Simulation summary

Formula; Symmetry; System; Method; Remark; Highest power factor over relaxation time (300 K) [×10¹⁰ W/(m K² s)]; Highest power factor over relaxation time (600 K) [×10¹⁰ W/(m K² s)]; Highest power factor over relaxation time (900 K) [×10¹⁰ W/(m K² s)]
CaYAgSe3; P21/m; holes; r²SCAN with spin–orbit coupling; The undoped crystal's own electrons and holes change the coefficient by 10 μV/K or more up to 10¹⁸ per cm³ at 900 K, and the second set's often at heavier doping and lower temperature too. Those values hang on the gap, and on giving electrons and holes the same relaxation time. r2SCAN usually makes a gap too narrow. HSE06 gives these bands a gap of 1.52 eV; 8.0; 15; 20